DFT results

[DFT-PBEsol] In4GaSb3As2 (Imm2, No. 44), fixed In4GaSb3P2 cell: mean distance to the nearest neighbour = 2.588 Å, mean distance from the As site to its 4 nearest neighbours = 2.571 Å
[DFT-PBEsol] Al2InGaO6 (R3, No. 146), fixed Sc2InGaO6 cell: mean distance to the nearest neighbour = 1.996 Å, mean distance from the Al site to its 6 nearest neighbours = 2.043 Å
[DFT-PBE] Mo3Nb2VS12, sheet, -1.5% biaxial strain in its plane: mean distance to the nearest neighbour = 2.393 Å, height between the outermost atoms = 3.169 Å, shortest distance from V to its first shell of neighbours = 2.350 Å, longest distance from V to its first shell of neighbours = 2.382 Å
[DFT-r2SCAN] ZrVTi2Ge2Si6 (C2, No. 5), fixed HfZrTi2Ge2Si6 cell: mean distance to the nearest neighbour = 2.584 Å, mean distance from the V site to its 10 nearest neighbours = 2.713 Å
[DFT-PBEsol] Zr2Fe4SnC (P4/mmm, No. 123), fixed Ti2Fe4SnC cell: mean distance to the nearest neighbour = 2.424 Å, mean distance from the Zr site to its first shell of neighbours = 2.565 Å
[DFT-r2SCAN] La3Zr3In2C2 (P-4m2, No. 115), fixed Sr3Zr3In2C2 cell: mean distance to the nearest neighbour = 2.607 Å, mean distance from the La site to its 2 nearest neighbours = 2.572 Å
[DFT-PBEsol] TiNbO4 (I-4m2, No. 119), strained +2.25% in shear between [100] and [001]: mean distance to the nearest neighbour = 1.980 Å, shortest distance from Ti to its first shell of neighbours = 1.973 Å, longest distance from Ti to its first shell of neighbours = 2.009 Å
[DFT-PBEsol] In3GaN4 (Pm), +3% shear strain between [001] and [010]: mean distance to the nearest neighbour = 2.048 Å, shortest distance from N to its first shell of neighbours = 1.946 Å, longest distance from N to its first shell of neighbours = 2.200 Å
[DFT-PBE] B2 NiAl (Pm-3m), on the lattice of NiGa: mean distance to the nearest neighbour = 2.529 Å, mean distance from the Al site to its 8 nearest neighbours = 2.529 Å
[DFT-PBE] Sr2OBr2 (Cmmm, No. 65), fixed Ba2OBr2 cell: mean distance to the nearest neighbour = 2.913 Å, mean distance from the Sr site to its 2 nearest neighbours = 2.525 Å
[DFT-PBE] HfSi2O6 (C222, No. 21), pressurized to 12 GPa (remark: doubtful): mean distance to the nearest neighbour = 1.648 Å, mean distance from the Hf site to its 4 nearest neighbours = 1.948 Å
[DFT-PBEsol] CuO, 2D slab, +1.2% in-plane uniaxial strain perpendicular to the shortest lattice vector: mean distance to the nearest neighbour = 1.922 Å, height between the outermost atoms = 0.494 Å, shortest distance from Cu to its first shell of neighbours = 1.922 Å, longest distance from Cu to its first shell of neighbours = 1.949 Å, transverse strain in the plane = -0.694 %